Computed values

Formula, System, Functional, Remark, Net s spin on the atom (in its PAW sphere) [electrons], Net p spin on the atom (in its PAW sphere) [electrons], Net d spin on the atom (in its PAW sphere) [electrons]
InGaZnO4 with an amorphous structure, "In atom (neighbours O at 2.11, 2.12, 2.12, 2.20, 2.26 and 2.34 Å; nearest metal In at 3.16 Å; 4.02 Å from the defect) at an O vacancy holding two H (charge +1; as one H on metal and a hydroxyl; the missing O was bonded to 1 In and 2 Ga; nearest metals Ga at 2.0 Å, Ga at 2.2 Å, In at 2.3 Å, Zn at 2.9 Å and Zn at 3.0 Å)", LAK on r2SCAN geometries, a learned potential made the glass; it may ionize in a larger cell; this form is never the stable one in HSE06, 0.005, 0.001, 0.000
amorphous In-Ga oxide (In:Ga = 1:1), "Ga atom (neighbours O at 1.83, 1.84 and 1.87 Å; H at 1.98 Å; nearest metal Ga at 2.92 Å; 1.98 Å from the defect) with the most spin in its sphere at an O vacancy holding two H (charge +1; as H2; the missing O was bonded to 3 Ga; nearest metals Ga at 1.8 Å, Ga at 2.2 Å, Ga at 2.3 Å, Ga at 3.3 Å and In at 3.4 Å)", r2SCAN, a learned potential made the glass; it may ionize in a larger cell; this form is never the stable one in HSE06, 0.063, 0.071, 0.009